DFT results

Formula; Space group; System; Functional; Remark; Result
SnSc2MgO6; R3; 4 GPa; GGA-PBEsol; without LO-TO splitting; ω_max(Γ) 651 1/cm
GaAl2PAs2; P3m1; at 4 GPa; HSE06 hybrid DFT; -; theoretical E_gap 1.9 eV
Al3P2As; Pmm2; -; r2SCAN meta-GGA; -; "lowest Γ-point phonon frequency excluding acoustic modes (imaginary reported as negative) 79.97 1/cm; mean phonon thermal conductivity κ_ph at a temperature of 300 K 46.24 W/(m K); mean κ_lat of the monoisotopic crystal at T = 300 K 46.24 W/(m K)"
Al5PAs3Sb; Imm2; -; GGA-PBEsol; -; bulk modulus K 70 GPa
CoAuK2O4; Pm; -; r2SCANh; -; largest on-site spin moment 1.714 μ_B
AlGa2Y2N5; R3m; -; LC-ωPBE; -; theoretical smallest direct gap 7.749 eV
half-Heusler CoTiSb; -; -; DFT-LDA; -; theoretical smallest direct gap 1.739 eV
Au2CdGeS2Se2; C2; -; r2SCAN meta-GGA; -; m_h* (harmonic average over directions) 0.501 m0
MgSrCs2Br6; Fm-3m; -; GGA-PBEsol; -; average electron effective mass 0.29 m0
Mg4SrO5; C2/m; -; GGA-PBEsol; -; static ε_r 14
Cu2LuO4; I41/a; -; vdW-DF2; -; theoretical E_gap 0.0 eV
InZnAu4La; I-4m2; -; HISS; -; DOS within ~0.2 eV of E_F 0.347 states/eV per atom
Sn8PtZn3; Pm-3m; -; DFT-LDA; -; enthalpy of formation 0.0 eV atom⁻¹
In2CuAgTe4; I-42m; under biaxial strain of +2% in the (001) plane, other dimensions fixed; B3LYP; -; theoretical E_gap 0.8 eV
Sn4CuZn3Sc4; Imm2; -; PET-OMAD-S (machine-learned potential); -; lowest Γ-point phonon frequency excluding acoustic modes (imaginary reported as negative) -78.02 1/cm
NiCu4; I4/m; -; BEEF-vdW; -; volume 12 Å^3/atom